DFT results

compound	case	functional	remark	outward translational energy of desorbed HfF2(OH)2 (estimated, 14.66 eV recoil) [eV]	outward translational energy of desorbed HfF2(OH)2 (estimated, 16.08 eV recoil) [eV]	outward translational energy of desorbed HfF2(OH)2 (estimated, 23.78 eV recoil) [eV]
amorphous HfO2 surface with 6.7 nm⁻² OH, modified by OH→F replacement at 3.3 nm⁻²	recoil ejection of HfF2 from the surface, whole-group outward normal kick of HfF2 (shared ligands counted), surface bonds 4 Hf-O + 1 F-Hf, Hf depth 1.91 Å below the highest atom, 1.19 nm² cell at 0 K	r2SCAN molecular dynamics	not checked against measurements; a learned potential made the glass	0.76	1.94	8.29